DFT results

bare Ru(0001), band of the bend of CH bonded to two C and Ru (the 5th highest in wavenumber of 6 such; 7 modes per cell) at the reacting site after the step RuCp2 → C10H9Ru* + H* (RuCp2 dissociates at a C-H bond of a ring), 1.0 nm² cell / r2SCAN+rVV10 (remark: not checked against measurements; the product may have lower forms) / infrared intensity (per cell, field normal to the surface) 6.0 km/mol
amorphous Si3N4 with 4.3 F and 4.3 NH per nm², band of the Si-N stretch of NH bonded to two Si (mixed with the Si-F stretch of F bonded to Si; one mode per cell), 1.2 nm² cell / rev-vdW-DF2 (remark: not checked against measurements; one small patch, and a learned potential made the glass) / infrared intensity (per cell, field normal to the surface) 2.0 km/mol
amorphous InGaZnO4 surface with 6.9 OH groups per nm², band of the Al-O stretch of O bonded to Al, Ga and In (mixed with the In-O stretch of O bonded to Al, Ga and In; one mode per cell) at the reacting site after the step O-AlMe(OiPr)* + H2O → O-Al(OH)(OiPr)* + CH4 (earlier: AlMe2(OiPr) monomer binds at O-H and loses Me as CH4), 1.2 nm² cell / DFT-PBEsol (remark: not checked against measurements; one small patch, and a learned potential made the glass; the product may have lower forms) / infrared intensity (per cell, field normal to the surface) 20 km/mol
α-cristobalite SiO2(101) surface with 4.9 single silanol groups per nm², band of the bend of OH bonded to Si (mixed with the Si-O stretch of OH bonded to Si; motion of the slab's own bonds; 2 modes per cell) at the reacting site before the step O-H* + HfCl4 → O-HfCl3* + HCl, 1.6 nm² cell / DFT-PBEsol (remark: not checked against measurements; rough, from few k-points) / infrared intensity (per cell, summed over both in-plane directions) 210 km/mol
otherwise clean Si(001) (2 × 1), top layer Ge, band of the rock of SiH2 bonded to two Ge (one mode per cell) at the reacting site before the step SiH2* → SiH* + H* (bridging neighbouring atoms of two dimers in one row (Ge and Ge)), 2.4 nm² cell / DFT-PBEsol (remark: not checked against measurements) / infrared intensity (per cell, field normal to the surface) 0.7 km/mol
OH-covered monoclinic HfO2(-111) (2.3 terminal OH nm⁻², 2.3 bridging OH nm⁻²), band of the skeletal bend at S bonded to C and three O (mixed with the bend of OH bonded to two Hf; the higher in wavenumber of 2 such; 4 modes per cell) at the reacting site after the step OH* + MeSO3H → O3SMe* + H2O, 1.3 nm² cell / rev-vdW-DF2 (remark: not checked against measurements; the product may have lower forms) / infrared intensity (per cell, field normal to the surface) 48 km/mol
AlN(0001) with 0.75 ML NH2 and 0.25 ML NH3 on the top-layer Al atoms, band of the umbrella of NH3 bonded to Al (3 modes per cell), 1.0 nm² cell / r2SCAN+rVV10 (remark: not checked against measurements; the slab has an unscreened polarization field) / infrared intensity (per cell, field normal to the surface) 100 km/mol
clean Ge(001)-2×1, band of the umbrella of SiH3 bonded to Si (one mode per cell) at the reacting site after the step Si2H6(g) → Si2H5* + H* (at neighbouring atoms of two dimers in one row (bare Ge and bare Ge)), 2.6 nm² cell / DFT-PBEsol (remark: not checked against measurements; the product may have lower forms) / infrared intensity (per cell, field normal to the surface) 1.2 km/mol
pristine Ir(111) slab, band of the rock of CH3 bonded to Ir (mixed with the rock of CH3 bonded to Ga; 2 modes per cell) at the reacting site after the step GaMe3 → GaMe2* + Me*, 1.0 nm² cell / rev-vdW-DF2 (remark: not checked against measurements; the product may have lower forms) / infrared intensity (per cell, field normal to the surface) 2.0 km/mol
hydroxyl-covered (0001) facet of hexagonal-phase La2O3 (10.0 OH/nm²), band of the Hf-O stretch of OH bonded to Hf and two La (mixed with the skeletal bend at La bonded to eight O; bend of OH bonded to three La; one mode per cell) at the reacting site before the step O-H* + O-HfCl3* → (O)2HfCl2* + HCl (earlier: HfCl4 binds at O-H and loses Cl as HCl), 1.2 nm² cell / r2SCAN+rVV10 (remark: not checked against measurements; one of several forms of this termination) / infrared intensity (per cell, field normal to the surface) 2.4 km/mol
ZrO2(001) (monoclinic, hydroxylated, 7.5 bridging OH/nm²), band of the Hf-Cl stretch of Cl bonded to Hf (2 modes per cell) at the reacting site after the step O-H* + HfCl4 → O-HfCl3* + HCl, 1.1 nm² cell / rev-vdW-DF2 (remark: not checked against measurements; the product may have lower forms; less sure, as it couples to atoms that were held) / infrared intensity (per cell, field normal to the surface) 23 km/mol
pristine Mo(110) slab, band of the Si-H stretch of SiH bonded to three Mo (one mode per cell) at the reacting site after the step SiH4 → SiH3* + H*, 1.1 nm² cell / r2SCAN+rVV10 (remark: not checked against measurements; the product may have lower forms) / infrared intensity (per cell, field normal to the surface) 35 km/mol
hydroxylated α-Al2O3(0001), with 15.3 bridging OH per nm², band of the O-H stretch of weakly hydrogen-bonded OH bonded to two Al (2 modes per cell) at the reacting site after the step O-H* + HfCl4 → O-HfCl3* + HCl, 1.4 nm² cell / r2SCAN+rVV10 (remark: not checked against measurements; the product may have lower forms) / infrared intensity (per cell, field normal to the surface) 180 km/mol
bare Al(111), band of the C-C stretch of CH bonded to two C and Ru (mixed with the bend of CH bonded to two C and Ru; the higher in wavenumber of 2 such; 2 modes per cell) at the reacting site after the step RuCp2 → Ru(C5H5)* + C5H5*, 1.1 nm² cell / DFT-PBEsol (remark: not checked against measurements; the product may have lower forms) / infrared intensity (per cell, field normal to the surface) 0.1 km/mol